We ran transition-state theory on optB88-vdW//r2SCAN+rVV10 on tricarbonyl(trimethylenemethane)ruthenium adsorbed on a full inhibitor layer of aniline (bound by aniline → C6H6N* + ½ H2; 2.0 per nm²) on clean W(110) surface (1.48 nm² of surface per supercell) (remark: not checked against measurements; the adsorbed molecule has taken so much charge that it has all but reacted; with estimated vibrations) and found that its Arrhenius desorption activation energy of the intact molecule at 250 °C is 4.54 eV, its log10[k_des,mol (s⁻¹)] at 150 °C is -33.8, its log10[k_des,mol (s⁻¹)] at 250 °C is -23.4 and its log10[k_des,mol (s⁻¹)] at 350 °C is -16.4. When the reaction H2O(g) → O(surface) + H2(g) on initially bare Al(100), after adsorbing 12.6 O per nm² (1.27 nm² cell) is calculated with rev-vdW-DF2//r2SCAN+rVV10 (remark: r2SCAN+rVV10 missed its lab check; a rebuilt layer, which a real surface needn't reach), the mean reaction energy between zero coverage and this coverage is -2.48 eV. When an O atom (bonded to 3 Ga; 2.41 Å from the defect) at interstitial H (charge -1; as H on metal; nearest metals Ga at 1.6 Å, Ga at 2.0 Å, Ga at 2.7 Å, Ga at 2.8 Å and Ga at 3.2 Å) in non-crystalline Ga2O3 is calculated with LAK on r2SCAN geometries (remark: such values missed their lab check; a learned potential made the glass; usually not the lowest form at this charge), the nuclear quadrupole coupling constant C_Q of ¹⁷O is 5.23 MHz. When an isolated pair of neutral Br and Pd atoms (lowest electronic state found, relative to the separate atoms) is calculated with scalar-relativistic ωB97M-V (remark: not checked against measurements), the energy relative to the separated atoms at R = 0.3 Å is 9816.1 eV, the energy relative to the separated atoms at R = 0.35 Å is 6597.6 eV, the energy relative to the separated atoms at R = 0.4 Å is 4665.7 eV, the energy relative to the separated atoms at R = 0.45 Å is 3316.4 eV, the energy relative to the separated atoms at R = 0.5 Å is 2362.8 eV and the energy relative to the separated atoms at R = 0.6 Å is 1298.1 eV. We ran ωB97M-V//r2SCAN+rVV10 with a CCSD(T) cluster correction on the etch step (*CH2)2(*O)SiF + HF(g) + H2O(g) → (*CH2)(*O)SiF2 + *CH3 + H2O(g) (HF breaking the Si-C back bond, with H2O as the proton's relay; CH2 in place of two of the site's O neighbours) on α-cristobalite SiO2(101) with 4.9 single silanols per nm² (1.63 nm² cell) (remark: r2SCAN+rVV10 missed its lab check on barriers) and found that its intrinsic activation energy (relative to the adsorbed reactant) is 2.42 eV, its transition state energy with respect to the separated reactants is 1.23 eV and its reverse barrier from the adsorbed products is 2.70 eV. When Ta migration by the interstitial mechanism in 4H-SiC [P63mc] (path: the lowest for long-range travel within one plane, charge 0) is calculated with r2SCAN meta-GGA (remark: a rival form or path lies close; the supercell may bias an open shell's anisotropy; not checked against measurements), the migration energy E_m at ΔV/V_0 = -1.5% (hydrostatic) is 2.056 eV, the migration energy E_m at ΔV/V_0 = +1.5% (hydrostatic) is 1.896 eV, the migration energy at -2% biaxial strain in the (001) plane is 2.210 eV, the migration energy at +2% biaxial strain in the (001) plane is 1.715 eV, the E_m under [100] uniaxial stress at -1% strain (most favourable orientation) is 2.021 eV and the E_m under [100] uniaxial stress at +1% strain (most favourable orientation) is 1.914 eV. We ran r2SCAN+rVV10 on an isolated slab with 16 metal-atom layers built from bulk ferroelectric Pca21 ZrO2 in the (101) orientation (bare slab, polar direction along c, face labels follow the polarization of the bulk-truncated structure) (remark: not checked against measurements; the film left that phase as it relaxed, and what it became depends on the search) and found that its ECN of cation layer 1 from the P+ surface is 5.2, its ECN of cation layer 2 from the P+ surface is 5.8, its ECN of cation layer 3 from the P+ surface is 6.5, its ECN of cation layer 4 from the P+ surface is 6.3, its ECN of cation layer 5 from the P+ surface is 6.6 and its ECN of cation layer 6 from the P+ surface is 6.5. We ran rev-vdW-DF2 on an ordered monolayer of the thiol C11H24OS (R-SH → RS* + H*, R = 11-hydroxyundecyl, H* on a surface anion) on bare α-Al2O3(0001) slab (coverage 3.41 molecules nm⁻², 2 per surface cell) (remark: this kind of calculation missed its lab check; such changes were mostly too negative) and found that its coating-induced vacuum level shift without band bending is 1.05 eV. We ran ωB97M-V/SMD//B3LYP-D4 on the intermediate in the aqueous cleavage of the Si-O bond of Si(CH3)3-OSi(OH)3 (a cluster model of a silylated oxide or low-k film) by water (helped by ethylenediamine) (3 further explicit waters, etchant at 1 mol/L, associative path; at this point: adduct) and found that its Si-O Wiberg bond order (bond to the leaving group) is 0.39, its q_IAO(central Si) is 1.50 e and its partial charge on the leaving oxygen from intrinsic atomic orbital analysis is -1.03 e. We ran r2SCAN+rVV10 on rescaled rev-vdW-DF2 geometries on Ti substituting for one Al atom at a depth of 2.5 Å in Al/Sc-terminated Al3Sc(111) (remark: the same calculation in rev-vdW-DF2 missed its lab check on pure metals) and found that its Ti_Al defect formation energy with chemical potentials from solid Ti and solid Al is 0.81 eV and its E_segr from a like site at 4.9 Å depth to this site (negative if exothermic) is -0.10 eV. When an isolated system of one neutral rubidium atom and one neutral yttrium atom (zero of energy at infinitely separated atoms, lowest electronic state obtained) is calculated with scalar-relativistic CCSD(T) (remark: not checked against measurements), the energy relative to the separated atoms at R = 2.8 Å is 0.642 eV, the energy relative to the separated atoms at R = 3 Å is 0.344 eV and the energy relative to the separated atoms at R = 3.25 Å is 0.159 eV. We ran ωB97M-V//ωB97X-D3(BJ) on gaseous Mg(SMe) (name: (methanethiolato)magnesium) (remark: not checked against measurements) and found that its adiabatic ionization energy is 6.97 eV. When calcium- and titanium-codoped wurtzite GaN, with 4.17% and 4.17% of cation sites occupied, respectively (0 GPa, Ga44Ca2Ti2N48 quasirandom supercell, single configuration) is calculated with DFT (PBEsol) (remark: the same calculation in HSE06 missed its lab check), the theoretical band gap (counting any defect levels) is 1.87 eV. When an O atom (bonded to 2 In and 1 Ga; 3.87 Å from the defect) at an O vacancy (charge +2; the missing O was bonded to 4 In; nearest metals In at 2.2 Å, In at 2.2 Å, In at 2.7 Å, In at 3.4 Å and In at 3.7 Å) in amorphous In-Ga-Zn oxide (In:Ga:Zn = 4:1:1) is calculated with LAK on r2SCAN geometries (remark: such values missed their lab check; a learned potential made the glass; includes a lasting rearrangement of the glass), the nuclear quadrupole coupling constant C_Q of ¹⁷O is 3.81 MHz. When the dissociation of adsorbed CH3C(O)CHCCH2 into adsorbed CH3C(CH)O and CH2C on the Si-terminated NiSi2(111) surface is calculated with r2SCAN+rVV10//rev-vdW-DF2 (remark: not checked against measurements), the reaction energy at infinite separation of the adsorbed species is 0.77 eV. When a C atom (in C8H12Pt; bonded to 3 C) of reacted Pt(MeCp)Me3 (split into C8H12Pt (on Al and Ru), CH3 (on Al and Ru) and H (on Ru)) on clean RuAl(110) (at a coverage of 1.00/nm²) is calculated with PBEsol ΔSCF on r2SCAN+rVV10 geometries (remark: its lab check passed, but had no case like this; other products may be lower), the C 1s core-electron binding energy (CEBE) from E_F on a scale anchored to one measured line is 284.04 eV. When a Ga atom (neighbours O at 1.85, 1.85 and 1.85 Å; H at 1.65 Å; nearest metal Zn at 3.03 Å; 1.65 Å from the defect) at an O vacancy holding one H (charge +1; as H on metal; the missing O was bonded to 2 Ga and 1 Zn; nearest metals Ga at 1.8 Å, Zn at 1.8 Å, Ga at 2.9 Å, Zn at 3.8 Å and Ga at 3.9 Å) in non-crystalline InGaZnO4 is calculated with HSE06 ΔSCF on r2SCAN geometries (remark: not checked against measurements; a learned potential made the glass; without the cell's charged background, about 0.2 eV higher per unit of positive charge), the Ga 2p core-level shift (CLS) from the mean Ga binding energy in the pristine film is 0.59 eV. We ran TASK on r2SCAN+rVV10 geometries on a zero-bias junction of FE Hf0.5Zr0.5O2(001) (Pca2_1) with Ti-terminated TiN(111) on both sides (film thickness 6 cation planes, ordered cation arrangement, misfit strain taken up by rock-salt TiN, sharp interfaces, no domain walls, P measured from cubic fluorite) (remark: the same calculation in HSE06 missed its lab check; the film is so thin that its interfaces distort its middle; the film became distorted at an interface) and found that its electron barrier height for polarization directed away from the interface is 1.01 eV, its electron Schottky barrier height with polarization pointing toward the interface is 0.59 eV, its p-type SBH (polarization away from the interface) is 4.24 eV and its depth of the valence-band maximum below the electrode Fermi level (P toward the interface) is 4.66 eV. When an isolated system of one neutral helium atom and one neutral xenon atom (zero of energy at infinitely separated atoms, lowest electronic state obtained) is calculated with scalar-relativistic MP2 (remark: the same calculation in r2SCAN missed its lab check on noble gases' repulsion below 80 eV), the energy relative to the separated atoms at R = 1.6 Å is 5.642 eV, the energy relative to the separated atoms at R = 1.8 Å is 3.057 eV, the energy relative to the separated atoms at R = 2 Å is 1.612 eV, the energy relative to the separated atoms at R = 2.2 Å is 0.827 eV, the energy relative to the separated atoms at R = 2.4 Å is 0.411 eV and the energy relative to the separated atoms at R = 2.6 Å is 0.196 eV. When the gas-phase ion-pair formation e⁻ + YMe3 → YMe2⁺ + CH3⁻ + e⁻ is calculated with PBE0-D3(BJ)//ωB97X-D3(BJ) (remark: not checked against measurements), the thermochemical threshold at 0 K is 8.49 eV. When gaseous N2H (name: diazenyl radical) is calculated with r2SCAN-D4//ωB97X-D3(BJ) (remark: the neutral has a lower form), the adiabatic ionization energy is 8.53 eV. We ran r2SCAN meta-GGA on chlorine replacing aluminum in AlRh [Pm-3m] (remark: not checked against measurements) and found that its defect formation energy relative to the lowest-energy Cl site at the Rh-rich limit where a native defect becomes spontaneous is 0.00 eV, its defect formation energy relative to the lowest-energy Cl site at the Al-rich limit where a native defect becomes spontaneous is 1.64 eV and its formation energy above that of the most favorable Cl site, for chemical potentials at the middle of their allowed range is 0.00 eV. When the reaction N2O(g) + e⁻ → N2(g) + O⁻(g) (parent molecule: nitrous oxide) is calculated with PBE0-D3(BJ)//ωB97X-D3(BJ) (remark: not checked against measurements), the thermochemical threshold at 0 K is 0.66 eV. When off-center Cl on Al's site in Al3Ni [Pnma] (the 8d Al site) is calculated with r2SCAN + defect scattering theory (remark: not checked against measurements), the average residual resistivity per at.% over crystal directions, dilute limit is 37.6 μΩ cm per at.%, the residual resistivity increase per at.% of defects along [100], dilute limit is 41.6 μΩ cm per at.%, the b-axis residual resistivity per atomic percent in the dilute limit is 28.9 μΩ cm per at.% and the specific residual resistivity along the c axis (dilute limit) is 42.3 μΩ cm per at.%. We ran optB88-vdW//rev-vdW-DF2 on Ti(cyclo[CCHCHCHCHCH]) adsorbed on Si-terminated C54-TiSi2(111) (remark: the same calculation in rev-vdW-DF2 missed its lab check) and found that its energy of formation from Ti(s), CH4(g) and H2(g) is 4.87 eV. When a single Ru adatom at a B step (with a triangular microfacet) of Ru(0001), with W in every third edge site is calculated with transition-state theory on PBEsol (remark: the same calculation in r2SCAN+rVV10 missed its lab check on barriers; the added element's arrangement is assumed), the hopping rate per path along the step edge, at its foot, at 25 °C is 0.35 s⁻¹, the hopping rate per path along the step edge, at its foot, at 100 °C is 120 s⁻¹, the hopping rate per path along the step edge, at its foot, at 250 °C is 100000 s⁻¹ and the hopping rate per path along the step edge, at its foot, at 400 °C is 4.1e+06 s⁻¹. When an isolated pair of neutral Y and Cd atoms (lowest electronic state found, relative to the separate atoms) is calculated with scalar-relativistic Hartree-Fock (remark: not checked against measurements), the energy relative to the separated atoms at R = 1.3 Å is 64.91 eV, the energy relative to the separated atoms at R = 1.4 Å is 45.26 eV, the energy relative to the separated atoms at R = 1.5 Å is 32.03 eV, the energy relative to the separated atoms at R = 1.6 Å is 22.92 eV, the energy relative to the separated atoms at R = 1.8 Å is 12.14 eV and the energy relative to the separated atoms at R = 2 Å is 6.617 eV. We ran PBEsol ΔSCF on r2SCAN+rVV10 geometries on a Hf atom (in Cl2Hf; bonded to 2 Cl, and to 2 O of the surface) of the adsorbed product of the step O-H* + O-HfCl3* → (O)2HfCl2* + HCl (earlier: HfCl4 binds at O-H and loses Cl as HCl) on dimerized Si(100) (2×1) fully covered by OH/H pairs, one per dimer, with the OH groups in line along one side of the row (at a coverage of 0.85/nm²) (remark: its lab check passed, but had no case like this; its calibration, in a metal, may not carry over; the product may have lower forms; less sure, as electrons probably drifted into a level that the hole pulls down; less sure for a transition metal in a compound) and found that its Hf 4f7/2 core ionization energy (relative to the vacuum level of the surface with no adsorbate, calibrated using one experimental peak) is 21.14 eV. We ran r2SCAN meta-GGA on an O atom (bonded to 4 Zn; 2.69 Å from the defect) at interstitial H (charge -1; as H on metal; nearest metals Zn at 1.7 Å, Zn at 1.7 Å, In at 2.8 Å, Ga at 3.0 Å and Zn at 3.4 Å) in amorphous indium gallium zinc oxide with an atomic ratio of In:Ga:Zn = 1:1:4 (remark: not checked against measurements; a learned potential made the glass; usually not the lowest form at this charge; without the cell's charged background, about 0.2 eV higher per unit of positive charge; with the core hole its sign may differ) and found that its ΔE_B(O 1s, initial state) with respect to the pristine-film O average is -0.48 eV and its initial-state O 1s core-level binding energy shift relative to the same atom in the defect-free structure is -0.12 eV. When antipolar orthorhombic (Pbca) Hf0.5Zr0.5O2 with Ce on 25% of the cation sites (stress-free, one quasi-random Hf12Zr12Ce8O64 cell) is calculated with r2SCAN+rVV10, the CN_eff(Ce) is 6.8, the mean interatomic distance from Ce to its bonded neighbors is 2.276 Å, the CN_eff(Hf) is 6.8, the mean interatomic distance from Hf to its bonded neighbors is 2.143 Å, the CN_eff(Zr) is 6.8 and the mean interatomic distance from Zr to its bonded neighbors is 2.158 Å. We ran a collision-limit estimate on PBE0-D3(BJ) on the gas-phase reaction InHEt2 → InEt2 + H (remark: not checked against measurements) and found that its upper limit of log10 k∞ (k∞ in s⁻¹) at 200 °C is -14.4, its upper limit of log10 k∞ (k∞ in s⁻¹) at 300 °C is -9.0 and its upper limit of log10 k∞ (k∞ in s⁻¹) at 400 °C is -5.2. We ran r2SCAN meta-GGA on arsenic replacing gallium in hexagonal GaN (N↑ − N↓ equivalent to 1 μB at q = +1 and 0 μB at q = 0) (remark: one charge is never the lowest (negative U); this method missed its lab check) and found that its (1+/0) CTL above the VBM is 1.93 eV and its (1+/0) CTL below the CBM is 0.44 eV. Experimentally, GaN (P63mc) has a defect level above the valence band of 0.6 eV (for As, donor-like state, approximate value).